Simulation summary

1. the gas-phase dissociative ionization e⁻ + AlCl(NEt2) → AlCl + NEt2⁺ (rearranged) + 2 e⁻: PBE0-D3(BJ)//ωB97X-D3(BJ) (remark: not checked against measurements) thermochemical threshold energy at 0 K 7.05 eV
2. Si0.5Ge0.5(100)-(2×1) with one H per dimer atom, etch step (*Ge)2SiF2 + HF(g) → (*Ge)SiF3 + *GeH (HF breaking the Si-Ge back bond; once the site has reacted with 1 HF), site with one Si atom initially bonded to two F (1.60, 1.60 Å) and two Ge (2.37, 2.37 Å), 1.22 nm² surface cell: HSE06-D3(BJ)//r²SCAN+rVV10 (remark: not checked against measurements; one random arrangement of the alloy) adsorption energy before reaction (negative if bound) -0.24 eV, reaction energy (from the separated reactants to the product) -0.93 eV